DFT results

Task: estimate the r²SCAN result for MoHf4 (No. 87) (remark: without LO-TO splitting).
Answer: highest zone-center phonon 195 cm⁻¹